Simulation summary

1. Ga2TeSe (P-6m2, No. 187): PBEsol+D3 enthalpy of formation -0.43 eV/atom
2. TiSn2S3Se3 (P3m1), -1.6% biaxial strain in the (0001) plane: vdW-DF mean density of states in a window of roughly ±0.2 eV centred on E_F 0.086 states/eV per atom, strain energy E_s 5.108 meV per atom, average of the two in-plane principal stresses (tension taken as positive) -1.971 GPa
3. SnSi2 (P3m1, No. 156): PBEsol V/N 24.5 Å^3/atom
4. double perovskite Na2LiAlH6: PBE average electron effective mass 0.54 m_0
5. MnPt2Ni9 (P-3m1, No. 164): PBEsol mean density of states in a window of roughly ±0.4 eV centred on E_F 1.328 states/eV per atom, spin polarization near E_F -34.83 %, maximum spin magnetic moment on a single atom 3.365 μ_B
6. Ga2AlP3 (C2221, No. 20): PBE V/N 20.9 Å^3/atom
7. L12 TaRh3: r²SCAN enthalpy of formation -0.65 eV/atom
8. FeI3O9 (P63, No. 173): PBE (remark: not the ground state) net magnetization 0.38 Bohr magnetons per atom
9. Ba2NF (P-3m1, No. 164), biaxially strained by +4.5% in the (0001) plane, cell otherwise fixed: PBE (remark: without LO-TO splitting) highest optical phonon frequency at Γ 370 cm-1
10. Au2In (Amm2, No. 38): PBE crystal density 13.95 g/cm^3, b 3.384 Å, avg. NN distance at the Au site (12 neighbors) 3.066 Å
11. NbP (P63/mmc, No. 194): revPBE V/N 16.2 Å^3/atom
12. HfZrZn6 (I4mm, No. 107): PET-OMat-S (machine-learned potential) single-crystal elastic constant C44 62.42 GPa